Computed values

lattice diffusion of Sb in fcc Ir was studied in r2SCAN meta-GGA (remark: this method missed its lab check), where its migration energy of the Sb–vacancy pair on Ir sites equals 2.71 eV.